Calculated properties

With r²SCAN, we obtain for Li$_{3}$Ga in Pmma a magnetic moment per atom of 0.00 Bohr magnetons per atom. Calculations on Ca$_{2}$Lu$_{2}$O$_{5}$ in Cmcm with HSE yield a calculated bandgap energy of 5.11 eV.